m-hafnium dioxide, Ag incorporated on the Hf sublattice, charge 0, spin 1/2, about C1 symmetry, nucleus: Hf with 7 O at 2.04 to 2.25 Å, 3.48 Å from the atom with the most spin; PBEsol on HSE06 geometries (remark: the isotropic part lacks core polarization); isotropic ¹⁷⁷Hf hyperfine coupling a -6.81 MHz; axial ¹⁷⁷Hf hyperfine coupling b (A∥ = a + 2b) 0.37 MHz